According to HSE06+D3(BJ), a sheet of Br₆Mn₂Pb [C2/m, no. 12] (2 layers thick) has a calculated energy gap of 3.93 eV. At the HSE06 hybrid DFT level, Pd₃Ti₂(010) surface [Cmcm, no. 63] (film thickness 7.0 Å) (remark: doubtful: it includes the strain energy of another functional's geometry) shows a surface energy per unit area of 1.70 J m⁻². At the DFT (PBEsol) level, a neutral Pt vacancy (site 4 of 4) in Mn3Pt5 [P2/m] (32-atom cell) shows a DOS within ~0.4 eV of EF of 0.672 states/eV per atom, a spin polarisation of the electronic states near the Fermi level of -1.27 %, a net μ_spin per cell of 0.214 μB and a maximum local spin moment of 3.682 μB. At the MS0 level, Mn substituting for Zn in stannite Cu2ZnGeSe4 [I-42m] (1 in 4) shows a net μ_spin per cell of 4.975 μB and a maximum local spin moment of 4.362 μB. According to DFT (PBEsol), S₂Sc₂Te(010) surface [Immm, no. 71] (film thickness 10.1 Å) has an electron affinity (EA) of 4.34 eV. At the HISS level, a (11-20) film of Al₅Co₂NiRu₂ (film thickness ~8 Å, plane indexed on the ordered lattice, Ga replacing the outermost Al atoms) shows a WF of 4.79 eV. According to r2SCAN meta-GGA, indium on the molybdenum site (In_Mo) in MAX-phase CGaMo₂ (sublattice concentration 1/16) has a unit-cell edge length a of 3.067 Å, a c lattice constant of 13.23 Å, an average nearest-neighbor distance at the 3-coordinate dopant site of 2.450 Å and a relative change in volume per atom of 1.766 %. According to HSE06 hybrid DFT, neutral hafnium on the gallium site (Hf_Ga) in Ga₂Hf₆Ru [P6̄2m, no. 189] (27-atom host supercell, chemical potentials taken from the elemental phases) (remark: doubtful: it includes the strain energy of another functional's geometry) has an energy of formation of 1.74 eV. At the r2SCAN meta-GGA level, Ge₅Sn(001) surface [P2₁/m, no. 11] (10.1 Å slab, dangling bonds saturated with H) shows a nucleus-to-nucleus film thickness excluding hydrogen atoms of 7.647 Å and a smallest separation between two non-hydrogen atoms of 2.428 Å. According to PET-OMat-S (machine-learned potential), BaHfP₂(112̄0) surface [R3̄m, no. 166] (film thickness 9.7 Å) has a surface energy per unit area of 0.78 J m⁻². According to HISS, a sheet of AsGeSe [C2/m, no. 12] (5 layers thick) has an electron affinity (EA) of 4.05 eV. At the HSE06 hybrid DFT level, the (100) surface of MgPbSe2 [C2/m] (16.2 Å film) shows an ionization potential (IP) of 4.66 eV. According to BEEF-vdW, AgCo₅Ti₄(110) surface [P4/mmm, no. 123] (film thickness 4.2 Å) has a WF of 4.19 eV. At the r2SCAN meta-GGA level, the neutral hydrogen interstitial (Hᵢ) in Hf₃Ir₁₂Sc [P4/mmm, no. 123] (32-atom host supercell) shows a max. displacement of host atoms of 0.084 Å. At the MACE-MPA-0 (machine-learned potential) level, Fe₅Ga(100) surface [C2/m, no. 12] (film thickness 3.4 Å) shows a surface energy per unit area of 2.41 J m⁻². At the DFT-LDA level, bromine on the selenium site (Br_Se) (next to 2 Mo and 1 W) in a sheet of MoS₂Se₂W (sublattice concentration 1/12) (remark: doubtful) shows a WF of 4.73 eV. According to WC, the (110) surface of Ti2NbCN2 [I4mm] (4.3 Å film) has a DOS within ~0.2 eV of EF of 0.350 states/eV per atom. According to optB88-vdW, a neutral platinum vacancy (V_Pt) (next to 6 Se) in Nb₂Pt₃S₈Se₂ [P3̄m1, no. 164] (45-atom host supercell, chemical potentials taken from the elemental phases) (remark: doubtful: it includes the strain energy of another functional's geometry) has an energy of formation of 2.73 eV. According to r2SCAN meta-GGA, MnReAl [I4mm] has a DOS within ~0.4 eV of EF of 0.566 states/eV per atom and a mixing energy relative to Mn₂Al and Re₂Al in the I4/mmm structure of -0.081 meV/atom. At the AM05 level, NiSiSnSr [Pm, no. 6] shows a DOS within ~0.4 eV of EF of 0.471 states/eV per atom. According to OFR2, Pt₂Sn₃ [R3̄c, no. 167] has a DOS within ~0.4 eV of EF of 0.422 states/eV per atom. At the PET-OMat-S (machine-learned potential) level, Co₅Ir₃RhTi₃ [P2/m, no. 10] shows a formation energy per atom of -0.47 eV atom⁻¹. According to HSE06 hybrid DFT, Co₂Pt₃ [I4/mmm, no. 139] (remark: doubtful: it includes the strain energy of another functional's geometry) has a formation energy per atom of -0.40 eV atom⁻¹. According to WC, gallium on the nickel site (Ga_Ni) in NiSi [Pmmn, no. 59] (sublattice concentration 1/16) (remark: doubtful: it includes the strain energy of another functional's geometry) has an energy of substitution of 2.97 eV.